First-principles data

Calculations on Zn2PN3 (space group #36) with r2SCAN+rVV10, Reuss's bound at 300 K yield a Reuss-averaged bulk modulus BR at 300 K (r2SCAN+vdW) of 192.8 GPa.
With r2SCAN+rVV10, Reuss's bound at 300 K, we obtain for Mg2ZnS3 (space group Cc) a Reuss-averaged bulk modulus BR at 300 K (r2SCAN+vdW) of 65.2 GPa.
Calculations on ZnDyCsTe3 (space group #63) with r2SCAN+rVV10, Reuss's bound at 300 K yield a Reuss-averaged bulk modulus BR at 300 K (r2SCAN+vdW) of 20.0 GPa.